[rev-vdW-DF2] Ag2Au5Pd2, slab cut parallel to the (001) plane, roughly 8 angstroms thick, using the ordered phase's crystallographic axes, outermost gold atoms replaced by mercury: density of states N(E) averaged over approximately EF ± 0.2 eV = 0.309 states/eV per atom
[DFT-LDA] AsScY [P4/nmm], (100) slab, slab thickness = 10.2 Å (remark: doubtful: it includes the strain energy of another functional's geometry): surface energy σ = 1.46 J/m²
[DFT (PBEsol)] MgZn3Se3Te [R3m], (11-20) surface, 10.3 Å film: ionization potential (IP) = 5.50 eV
[r²SCAN+D3(BJ)] CuTeSeCl [P21/c], sheet, 3 layers: conduction-band effective mass = 1.48 m0
[r2SCAN meta-GGA] CsKNa2Te2 [P4mm], neutral interstitial neon, 24-atom supercell, referenced to the pure elements: defect formation enthalpy ΔHf = 0.22 eV
[DFT-LDA] Ru2Co2NiAl5, (11-20) film, about 8 Å thick (on the ordered crystal's own axes): E_vac − EF = 5.04 eV
[r2SCAN meta-GGA] Al3As5In2 [Cm], neutral aluminum antisite on the arsenic site (site 3 of 5), simulation box of 30 atoms (remark: doubtful: the moment doesn't fit the electron count, so bands are partly filled on this k-mesh): M_tot per cell = 0.900 Bohr magnetons, maximum site-projected spin moment = 0.163 Bohr magnetons
[MS1] AlInLa2Pd4 [P-3m1]: calculated bandgap = 0.00 eV
[DFT (PBEsol)] Al3Cu2Hf2NiSc [Amm2], (010) slab, slab thickness = 5.6 Å: density of states N(E) averaged over approximately EF ± 0.2 eV = 1.024 states/eV per atom
[DFT-LDA] TiSiGe [Fdd2], (010) surface, 10.8 Å film: density of states N(E) averaged over approximately EF ± 0.2 eV = 0.713 states/eV per atom
[r2SCAN meta-GGA] CrGeTa, slab cut parallel to the (10-10) plane, roughly 12 angstroms thick, using the ordered phase's crystallographic axes, outermost tantalum atoms replaced by tungsten (remark: doubtful): density of states N(E) averaged over approximately EF ± 0.2 eV = 0.487 states/eV per atom, spin polarisation in the vicinity of the Fermi level = -19.48 %, maximum site-projected spin moment = 3.062 Bohr magnetons
[DFT (PBEsol)] BeTe4Zn3 [I-42m], (100) slab, slab thickness = 8.9 Å: ionization potential (IP) = 5.40 eV